[r2SCAN] CoAg (P4/nmm), on the lattice of CoPt: net magnetization = 0.90 μ_B/atom
[r2SCAN+SOC] Au8Zn2Al (C2/m), -3% biaxial strain in the (100) plane, other dimensions held: calculated band gap = 0.00 eV